{"compound": "dissociation of adsorbed CCHCHCHCHC into adsorbed CCHCHCHCC and H on Pt(111)", "method": "r²SCAN+rVV10//rev-vdW-DF2", "remark": "not checked against measurements", "ΔE of reaction with adsorbates at infinite separation [eV]": 0.18}
{"compound": "a-In–Ga–Zn–O with cation ratio In:Ga:Zn = 2:1:2", "system": "O atom (bonded to 3 In and 1 Ga; 3.70 Å from the defect) at an O vacancy holding one H (charge +1; as H on metal; the missing O was bonded to 2 In and 1 Ga; nearest metals In at 2.0 Å, Ga at 2.0 Å, In at 2.1 Å, Ga at 3.2 Å and Zn at 3.6 Å)", "method": "r2SCAN", "remark": "such values missed their lab check; a learned potential made the glass; includes a lasting rearrangement of the glass", "¹⁷O quadrupolar coupling constant C_Q [MHz]": 1.97, "η (EFG)": 0.55}